Within r2SCAN meta-GGA, polar orthorhombic (Pca21) Hf0.5Zr0.5O2 with Ti on 3.12% of the cation sites (stress-free, one quasi-random Zr16Hf15TiO64 cell, uniform polarization reversal with the polar and spacer layers swapping roles) (remark: the same calculation in r2SCAN+rVV10 missed its lab check; another path to the same state is lower; real films switch at far lower fields) is found to have an intrinsic coercive field from the path's steepest slope (forward) of 12.7 MV/cm and an intrinsic coercive field from the path's steepest slope (backward) of 12.5 MV/cm.

Within r2SCAN meta-GGA, ZrO2 (Pca2₁) doped with Ge at 6.25% of the cation sublattice ((001)-oriented film at +1% epitaxial strain, biaxial, one Zr30Ge2O64 special quasirandom structure, uniform switching through the Pbcm phase, oxygen ions passing through the cation planes) (remark: the same calculation in r2SCAN+rVV10 missed its lab check; real films switch at far lower fields) is found to have an intrinsic coercive field from the path's steepest slope (forward) of 19.4 MV/cm and an intrinsic coercive field from the path's steepest slope (backward) of 19.5 MV/cm.

Within r2SCAN meta-GGA, orthorhombic Pca2_1 Hf0.5Zr0.5O2 with Y and Sc on 3.12% and 3.12% of the cation sites and compensating V_O on 1.56% of the O sites (all stresses relaxed to zero, one SQS model Hf15Zr15YScO63, homogeneous (not domain-wall) switching with polar and spacer layers swapped) (remark: the same calculation in r2SCAN+rVV10 missed its lab check; another path to the same state is lower; real films switch at far lower fields) is found to have an intrinsic coercive field from the path's steepest slope (forward) of 14.7 MV/cm and an intrinsic coercive field from the path's steepest slope (backward) of 11.4 MV/cm.

Within r2SCAN+rVV10, HfO2 in space group Pca2₁ (No. 29) (biaxial strain +1% in the (101) film plane, domain-wall-free polarization switching through the t-phase) (remark: this method missed its lab check; real films switch at far lower fields) is found to have an intrinsic coercive field from the path's steepest slope (forward) of 18.7 MV/cm and an intrinsic coercive field from the path's steepest slope (backward) of 18.6 MV/cm.

Hf0.5Zr0.5O2 in space group Pca2₁ (No. 29) ((111)-oriented film at -1% epitaxial strain, biaxial, one Hf16Zr16O64 special quasirandom structure, uniform switching through the t-phase) was studied in DFT (PBEsol) (remark: the same calculation in r2SCAN+rVV10 missed its lab check; real films switch at far lower fields), where its intrinsic coercive field from the path's steepest slope (forward) equals 13.5 MV/cm and its intrinsic coercive field from the path's steepest slope (backward) equals 13.9 MV/cm.

Within r2SCAN+rVV10, polar orthorhombic (Pca21) Hf0.5Zr0.5O2 with Ba on 6.25% of the cation sites and compensating vacancies on 3.12% of the O sites (no applied stress, one quasirandom Hf15Zr15Ba2O62 supercell, single-domain homogeneous reversal, Pbcm-mediated, O crossing from one side of the cation planes to the other) (remark: this method missed its lab check; real films switch at far lower fields) is found to have an intrinsic coercive field from the path's steepest slope (forward) of 16.1 MV/cm and an intrinsic coercive field from the path's steepest slope (backward) of 16.6 MV/cm.

Within r2SCAN+rVV10, polar orthorhombic (Pca2_1) Hf0.5Zr0.5O2, Ca on 3.12% of cation sites, compensating O vacancies on 1.56% of O sites, uncompensated O vacancies on 1.56% of O sites (no applied stress, one quasirandom Zr16Hf15CaO62 supercell, single-domain homogeneous reversal, Pbcm-mediated, O crossing from one side of the cation planes to the other) (remark: this method missed its lab check; real films switch at far lower fields) is found to have an intrinsic coercive field from the path's steepest slope (forward) of 16.4 MV/cm and an intrinsic coercive field from the path's steepest slope (backward) of 16.0 MV/cm.

Within r2SCAN meta-GGA, polar orthorhombic (Pca21) HfO2 with Mn on 6.25% of the cation sites and compensating vacancies on 3.12% of the O sites (stress-free, one quasi-random Hf30Mn2O62 cell, uniform polarization reversal through the tetragonal structure) (remark: the same calculation in r2SCAN+rVV10 missed its lab check; real films switch at far lower fields) is found to have an intrinsic coercive field from the path's steepest slope (forward) of 14.3 MV/cm and an intrinsic coercive field from the path's steepest slope (backward) of 9.4 MV/cm.

Within r2SCAN meta-GGA, polar orthorhombic (Pca21) ZrO2 with Cd on 6.25% of the cation sites and compensating vacancies on 3.12% of the O sites (no applied stress, one quasirandom Zr30Cd2O62 supercell, single-domain homogeneous reversal, Pbcm-mediated, O crossing from one side of the cation planes to the other) (remark: the same calculation in r2SCAN+rVV10 missed its lab check; real films switch at far lower fields) is found to have an intrinsic coercive field from the path's steepest slope (forward) of 16.0 MV/cm and an intrinsic coercive field from the path's steepest slope (backward) of 15.9 MV/cm.

ZrO2 (Pca2₁) doped with Ti at 6.25% of the cation sublattice ((111) epitaxial film, biaxial strain of 0%, alloy modelled by one Zr30Ti2O64 SQS, spatially uniform switching where the spacer layers turn polar and the polar layers turn into spacers) was studied in r2SCAN meta-GGA (remark: the same calculation in r2SCAN+rVV10 missed its lab check; real films switch at far lower fields), where its intrinsic coercive field from the path's steepest slope (forward) equals 9.0 MV/cm and its intrinsic coercive field from the path's steepest slope (backward) equals 8.9 MV/cm.

Within r2SCAN meta-GGA, ZrO2 in space group Pca2₁ (No. 29) ((001) film, ε_biax = -2%, homogeneous ferroelectric switching, layer-swapping path (polar to spacer, spacer to polar)) (remark: the same calculation in r2SCAN+rVV10 missed its lab check; real films switch at far lower fields) is found to have an intrinsic coercive field from the path's steepest slope (forward) of 11.7 MV/cm and an intrinsic coercive field from the path's steepest slope (backward) of 11.6 MV/cm.

Within DFT (PBEsol), polar orthorhombic (Pca21) ZrO2 with Mn on 6.25% of the cation sites and compensating vacancies on 3.12% of the O sites (all stresses relaxed to zero, one SQS model Zr30Mn2O62, homogeneous (not domain-wall) switching with polar and spacer layers swapped) (remark: the same calculation in r2SCAN+rVV10 missed its lab check; real films switch at far lower fields) is found to have an intrinsic coercive field from the path's steepest slope (forward) of 7.9 MV/cm and an intrinsic coercive field from the path's steepest slope (backward) of 3.2 MV/cm.

polar Pca2₁ Hf0.5Zr0.5O2 with anion-site N at 3.12% and charge-compensating O vacancies at 1.56% of the O sites (no applied stress, one quasirandom Hf16Zr16O61N2 supercell, single-domain homogeneous reversal, Pbcm-mediated, O crossing from one side of the cation planes to the other) was studied in DFT-LDA (remark: the same calculation in r2SCAN+rVV10 missed its lab check; real films switch at far lower fields), where its intrinsic coercive field from the path's steepest slope (forward) equals 19.8 MV/cm and its intrinsic coercive field from the path's steepest slope (backward) equals 19.2 MV/cm.

polar orthorhombic (Pca21) Hf0.5Zr0.5O2 with Ca on 3.12% of the cation sites and compensating vacancies on 1.56% of the O sites ((111)-oriented film at +2% epitaxial strain, biaxial, one Zr16Hf15CaO63 special quasirandom structure, uniform switching through the Pbcm phase, oxygen ions passing through the cation planes) was studied in DFT (PBEsol) (remark: the same calculation in r2SCAN+rVV10 missed its lab check; real films switch at far lower fields), where its intrinsic coercive field from the path's steepest slope (forward) equals 18.3 MV/cm and its intrinsic coercive field from the path's steepest slope (backward) equals 16.9 MV/cm.

Hf0.5Zr0.5O2 (polar orthorhombic, No. 29) doped with Ga on 3.12% of cation sites and F on 1.56% of anion sites (σ = 0, Zr16Hf15GaO63F SQS (one configuration), homogeneous P reversal through P4_2/nmc) was studied in r2SCAN+rVV10 (remark: this method missed its lab check; real films switch at far lower fields), where its intrinsic coercive field from the path's steepest slope (forward) equals 13.2 MV/cm and its intrinsic coercive field from the path's steepest slope (backward) equals 11.1 MV/cm.

Within DFT-LDA, w-Al0.75Sc0.25N with Ca at 6.25% of the metal sites and charge-balancing vacancies at 2.08% of the N sites (zero external stress, single Al33Sc12Ca3N47 SQS cell, concerted ferroelectric switching via layered hexagonal geometry) (remark: the same calculation in r2SCAN+rVV10 missed its lab check; real films switch at far lower fields) is found to have an intrinsic coercive field from the path's steepest slope (forward) of 11.6 MV/cm and an intrinsic coercive field from the path's steepest slope (backward) of 8.0 MV/cm.

Within r2SCAN meta-GGA, polar orthorhombic (Pca21) HfO2 with Ca on 3.12% of the cation sites and compensating vacancies on 1.56% of the O sites ((111)-oriented film at -2% epitaxial strain, biaxial, one Hf31CaO63 special quasirandom structure, uniform switching through the Pbcm phase, oxygen ions passing through the cation planes) (remark: the same calculation in r2SCAN+rVV10 missed its lab check; real films switch at far lower fields) is found to have an intrinsic coercive field from the path's steepest slope (forward) of 18.9 MV/cm and an intrinsic coercive field from the path's steepest slope (backward) of 21.3 MV/cm.

Within r2SCAN meta-GGA, polar orthorhombic (Pca21) HfO2 with Mg on 3.12% of the cation sites and compensating vacancies on 1.56% of the O sites ((001)-oriented film at 0% epitaxial strain, biaxial, one Hf31MgO63 special quasirandom structure, uniform switching through the Pbcm phase, oxygen ions passing through the cation planes) (remark: the same calculation in r2SCAN+rVV10 missed its lab check; real films switch at far lower fields) is found to have an intrinsic coercive field from the path's steepest slope (forward) of 18.2 MV/cm and an intrinsic coercive field from the path's steepest slope (backward) of 18.2 MV/cm.

Within DFT (PBEsol), polar orthorhombic (Pca21) ZrO2 with Y on 6.25% of the cation sites and Nb on 6.25% of the cation sites ((001)-oriented film at -2% epitaxial strain, biaxial, one Zr28Y2Nb2O64 special quasirandom structure, uniform switching through the t-phase) (remark: the same calculation in r2SCAN+rVV10 missed its lab check; real films switch at far lower fields) is found to have an intrinsic coercive field from the path's steepest slope (forward) of 9.5 MV/cm and an intrinsic coercive field from the path's steepest slope (backward) of 9.5 MV/cm.

Within DFT (PBEsol), HfO2 (Pca2₁) doped with Si at 6.25% of the cation sublattice ((111)-oriented film at +2% epitaxial strain, biaxial, one Hf30Si2O64 special quasirandom structure, uniform switching through the t-phase) (remark: the same calculation in r2SCAN+rVV10 missed its lab check; the polar phase is strongly distorted; the tetragonal structure is distorted; real films switch at far lower fields) is found to have an intrinsic coercive field from the path's steepest slope (forward) of 35.2 MV/cm and an intrinsic coercive field from the path's steepest slope (backward) of 10.4 MV/cm.

Within r2SCAN+rVV10, polar orthorhombic (Pca21) ZrO2 with Gd on 3.12% of the cation sites and F on 1.56% of the anion sites (stress-free, one quasi-random Zr31GdO63F cell, uniform polarization reversal with the polar and spacer layers swapping roles) (remark: this method missed its lab check; real films switch at far lower fields) is found to have an intrinsic coercive field from the path's steepest slope (forward) of 10.1 MV/cm and an intrinsic coercive field from the path's steepest slope (backward) of 8.4 MV/cm.

Within DFT-LDA, wurtzite-type AlN with calcium substituted on 12.5% and hafnium on 12.5% of the cation sites (zero external stress, single Al36Ca6Hf6N48 SQS cell, concerted ferroelectric switching via layered hexagonal geometry) (remark: the same calculation in r2SCAN+rVV10 missed its lab check; real films switch at far lower fields) is found to have an intrinsic coercive field from the path's steepest slope (forward) of 16.8 MV/cm and an intrinsic coercive field from the path's steepest slope (backward) of 15.4 MV/cm.

w-Al0.75Sc0.25N with Zn at 18.8% of the metal sites and charge-balancing vacancies at 6.25% of the N sites (zero external stress, single Al27Sc12Zn9N45 SQS cell, concerted ferroelectric switching via layered hexagonal geometry) was studied in r2SCAN+rVV10 (remark: this method missed its lab check; real films switch at far lower fields), where its intrinsic coercive field from the path's steepest slope (forward) equals 13.1 MV/cm and its intrinsic coercive field from the path's steepest slope (backward) equals 14.4 MV/cm.

Within DFT-LDA, wurtzite AlN with Sc on 33.3% of the cation sites ((0001) film at -3% biaxial strain, one quasi-random Al32Sc16N48 cell, uniform polarization reversal through the layered hexagonal structure) (remark: the same calculation in r2SCAN+rVV10 missed its lab check; real films switch at far lower fields) is found to have an intrinsic coercive field from the path's steepest slope (forward) of 33.8 MV/cm and an intrinsic coercive field from the path's steepest slope (backward) of 33.9 MV/cm.

orthorhombic Pca2_1 ZrO2 with Gd and Ge on 6.25% and 3.12% of the cation sites and compensating V_O on 1.56% of the O sites (no applied stress, one quasirandom Zr29Gd2GeO63 supercell, single-domain homogeneous reversal, Pbcm-mediated, O crossing from one side of the cation planes to the other) was studied in r2SCAN meta-GGA (remark: the same calculation in r2SCAN+rVV10 missed its lab check; real films switch at far lower fields), where its intrinsic coercive field from the path's steepest slope (forward) equals 18.9 MV/cm and its intrinsic coercive field from the path's steepest slope (backward) equals 16.2 MV/cm.

Within DFT-LDA, polar orthorhombic (Pca21) ZrO2 with Gd on 6.25% of the cation sites and compensating vacancies on 1.56% of the O sites ((111) film at +1% biaxial strain, one quasi-random Zr30Gd2O63 cell, uniform polarization reversal with the polar and spacer layers swapping roles) (remark: the same calculation in r2SCAN+rVV10 missed its lab check; real films switch at far lower fields) is found to have an intrinsic coercive field from the path's steepest slope (forward) of 6.1 MV/cm and an intrinsic coercive field from the path's steepest slope (backward) of 5.0 MV/cm.

Within DFT-LDA, titanium-doped wurtzite GaN (18.8% of the cation sites) with 6.25% compensating cation vacancies (zero external stress, single Ga36Ti9N48 SQS cell, concerted ferroelectric switching via layered hexagonal geometry) (remark: the same calculation in r2SCAN+rVV10 missed its lab check; real films switch at far lower fields) is found to have an intrinsic coercive field from the path's steepest slope (forward) of 27.9 MV/cm and an intrinsic coercive field from the path's steepest slope (backward) of 16.9 MV/cm.

Within DFT-LDA, polar orthorhombic (Pca21) HfO2 with Ce on 6.25% of the cation sites, with the dopants filling adjacent cation planes in turn, normal to the polar phase's b axis (stress-free, Hf30Ce2O64 cell, uniform polarization reversal with oxygen crossing the cation planes, through Pbcm) (remark: the same calculation in r2SCAN+rVV10 missed its lab check; real films switch at far lower fields) is found to have an intrinsic coercive field from the path's steepest slope (forward) of 17.5 MV/cm and an intrinsic coercive field from the path's steepest slope (backward) of 17.5 MV/cm.

Within DFT-LDA, polar orthorhombic (Pca21) ZrO2 with Gd on 12.5% of the cation sites and Nb on 12.5% of the cation sites (all stresses relaxed to zero, one SQS model Zr24Gd4Nb4O64, homogeneous (not domain-wall) switching with polar and spacer layers swapped) (remark: the same calculation in r2SCAN+rVV10 missed its lab check; real films switch at far lower fields) is found to have an intrinsic coercive field from the path's steepest slope (forward) of 8.7 MV/cm and an intrinsic coercive field from the path's steepest slope (backward) of 8.8 MV/cm.

Within r2SCAN+rVV10, polar orthorhombic (Pca21) HfO2 with Lu on 3.12% of the cation sites and Ta on 3.12% of the cation sites (stress-free, one quasi-random Hf30LuTaO64 cell, uniform polarization reversal with the polar and spacer layers swapping roles) (remark: this method missed its lab check; another path to the same state is lower; real films switch at far lower fields) is found to have an intrinsic coercive field from the path's steepest slope (forward) of 16.2 MV/cm and an intrinsic coercive field from the path's steepest slope (backward) of 16.4 MV/cm.

Within DFT (PBEsol), Hf0.5Zr0.5O2 (Pca2₁) doped with Ti at 12.5% of the cation sublattice (all stresses relaxed to zero, one SQS model Hf14Zr14Ti4O64, homogeneous (not domain-wall) switching with polar and spacer layers swapped) (remark: the same calculation in r2SCAN+rVV10 missed its lab check; another path to the same state is lower; real films switch at far lower fields) is found to have an intrinsic coercive field from the path's steepest slope (forward) of 10.5 MV/cm and an intrinsic coercive field from the path's steepest slope (backward) of 10.5 MV/cm.

Within DFT (PBEsol), wurtzite GaN doped with 4.17% B on the cation sites (ε = +3% (biaxial), (0001) film, Ga46B2N48 SQS supercell, collective wurtzite-to-wurtzite inversion via the layered-hexagonal geometry) (remark: the same calculation in r2SCAN+rVV10 missed its lab check; real films switch at far lower fields) is found to have an intrinsic coercive field from the path's steepest slope (forward) of 34.5 MV/cm and an intrinsic coercive field from the path's steepest slope (backward) of 34.7 MV/cm.